Simulation summary

VWO4 [Pna21, orthorhombic] by r2SCAN+U -> effective density of valence states at 300 K 3.3e+19 per cm³, distance to the next valence band of its spin 0.05 eV, distance to the valence top of the other spin 2.78 eV
SrFeCr2O8 [C2/m, monoclinic] by r2SCAN+U -> effective density of valence states at 300 K 7e+20 per cm³, distance to the next valence band of its spin 1.95 eV, distance to the valence top of the other spin 1.51 eV
Ca2CrVO7 [Cm, monoclinic] by r2SCAN+U -> effective density of valence states at 300 K 8.9e+19 per cm³, distance to the next valence band of its spin 1.81 eV, distance to the valence top of the other spin 1.90 eV
Cu2AlF6 [Pnnm, orthorhombic] by r2SCAN -> effective density of valence states at 300 K 2.1e+21 per cm³, distance to the next valence band of its spin 0.00 eV, distance to the valence top of the other spin 1.10 eV
Ag2VF6 [P21/c, monoclinic] by r2SCAN+U -> effective density of valence states at 300 K 1.2e+21 per cm³, distance to the next valence band of its spin 0.00 eV, distance to the valence top of the other spin 0.34 eV
ZnNi2IrO6 [R3] by r2SCAN+U -> effective density of valence states at 300 K 2.3e+20 per cm³, distance to the next valence band of its spin 0.00 eV, distance to the valence top of the other spin 0.17 eV
Cs3ScU2Te6 [C2/m] by r2SCAN+rVV10 -> effective density of valence states at 300 K 5.5e+20 per cm³, distance to the next valence band of its spin 0.00 eV, distance to the valence top of the other spin 1.35 eV
Rb2AgU3S8 [Cm] by r2SCAN+rVV10 -> effective density of valence states at 300 K 1.2e+20 per cm³, distance to the next valence band of its spin 0.08 eV, distance to the valence top of the other spin 0.62 eV
CsPuGeS4 [P-1] by r2SCAN+rVV10 -> effective density of valence states at 300 K 8e+20 per cm³, distance to the next valence band of its spin 0.02 eV, distance to the valence top of the other spin 1.02 eV
CaMg4V3O12 [Cc, monoclinic] by r2SCAN+U -> effective density of valence states at 300 K 1.1e+21 per cm³, distance to the next valence band of its spin 0.00 eV, distance to the valence top of the other spin 2.21 eV
KLiNp2Br8 [P-1, triclinic] by r2SCAN+rVV10 -> effective density of valence states at 300 K 1.7e+20 per cm³, distance to the next valence band of its spin 0.03 eV, distance to the valence top of the other spin 1.87 eV
NaSr2PuO6 [P21/c, monoclinic] by r2SCAN -> effective density of valence states at 300 K 3e+20 per cm³, distance to the next valence band of its spin 0.00 eV, distance to the valence top of the other spin 0.12 eV
SbOF3 [Immm] by r2SCAN+rVV10 -> effective density of valence states at 300 K 3e+21 per cm³, distance to the next valence band 0.34 eV
Sr2V3O8 [C2/m, monoclinic] by r2SCAN+U -> effective density of valence states at 300 K 7e+20 per cm³, distance to the next valence band of its spin 0.01 eV, distance to the valence top of the other spin 1.61 eV
Mn(SO4)F [P-1, triclinic] by r2SCAN+U -> effective density of valence states at 300 K 4.1e+20 per cm³, distance to the next valence band of its spin 0.06 eV, distance to the valence top of the other spin 0.67 eV
KMnFe2Br8 [P1, triclinic] by r2SCAN+U+rVV10 -> effective density of valence states at 300 K 3.1e+20 per cm³, distance to the next valence band of its spin 0.54 eV, distance to the valence top of the other spin 0.52 eV
Cd5V3O(PO4)6 [C2/c] by r2SCAN+U -> effective density of valence states at 300 K 9.1e+20 per cm³, distance to the next valence band of its spin 0.00 eV, distance to the valence top of the other spin 0.71 eV
NaTl2TiBr6 [P-1, triclinic] by r2SCAN+U+rVV10 -> effective density of valence states at 300 K 1.8e+20 per cm³, distance to the next valence band of its spin 0.86 eV, distance to the valence top of the other spin 0.90 eV
InCrSbO6 [P42nm, tetragonal] by r2SCAN+U -> effective density of valence states at 300 K 1.2e+20 per cm³, distance to the next valence band of its spin 0.00 eV, distance to the valence top of the other spin 0.25 eV
Rb3Np3ZrS8 [R-3m, rhombohedral] by r2SCAN+rVV10 -> effective density of valence states at 300 K 5.2e+19 per cm³, distance to the next valence band of its spin 0.00 eV, distance to the valence top of the other spin 2.16 eV
K4Na2Fe(HF2)3F6 [P2, monoclinic] by r2SCAN+U -> effective density of valence states at 300 K 4.2e+20 per cm³, distance to the next valence band of its spin 0.00 eV, distance to the valence top of the other spin 0.90 eV
La2ScCrSe6 [P21/c, monoclinic] by r2SCAN -> effective density of valence states at 300 K 8.1e+18 per cm³, distance to the next valence band of its spin 0.08 eV, distance to the valence top of the other spin 0.03 eV
Rb3UI2Br6 [C2/m, monoclinic] by r2SCAN+U -> effective density of valence states at 300 K 3.4e+20 per cm³, distance to the next valence band of its spin 0.01 eV, distance to the valence top of the other spin 0.01 eV
(NH4)2Mn(H2P2O7)2·2H2O [P-1] by r2SCAN+U+rVV10 -> effective density of valence states at 300 K 9.9e+20 per cm³, distance to the next valence band of its spin 0.19 eV, distance to the valence top of the other spin 1.91 eV
triclinic perovskite bismuth nickelate by r2SCAN+U -> effective density of valence states at 300 K 1.8e+20 per cm³, distance to the next valence band of its spin 0.13 eV, distance to the valence top of the other spin 0.04 eV
C30H26Co3O16 [P-1, triclinic] by r2SCAN+rVV10 -> effective density of valence states at 300 K 1.1e+21 per cm³, distance to the next valence band of its spin 0.00 eV, distance to the valence top of the other spin 0.05 eV
K3ReCl2F6 [C2/m, monoclinic] by r2SCAN -> effective density of valence states at 300 K 1.3e+21 per cm³, distance to the next valence band of its spin 0.00 eV, distance to the valence top of the other spin 1.11 eV
Rb6VCl8 [Fm-3m, cubic] by r2SCAN+U+rVV10 -> effective density of valence states at 300 K 1.9e+21 per cm³, distance to the next valence band of its spin 0.00 eV, distance to the valence top of the other spin 2.40 eV
Rb2AcPuS4 [P2/m, monoclinic] by r2SCAN+rVV10 -> effective density of valence states at 300 K 1.2e+20 per cm³, distance to the next valence band of its spin 0.00 eV, distance to the valence top of the other spin 1.58 eV
BaPuV2O8 [C2/m, monoclinic] by r2SCAN -> effective density of valence states at 300 K 7.9e+20 per cm³, distance to the next valence band of its spin 0.17 eV, distance to the valence top of the other spin 1.25 eV
MnCr2SnO6 [R3] by r2SCAN+U -> effective density of valence states at 300 K 6e+20 per cm³, distance to the next valence band of its spin 0.00 eV, distance to the valence top of the other spin 0.49 eV
RaSr2Mn2Si4O14 [C2, monoclinic] by r2SCAN+U -> effective density of valence states at 300 K 1.1e+21 per cm³, distance to the next valence band of its spin 0.06 eV, distance to the valence top of the other spin 0.67 eV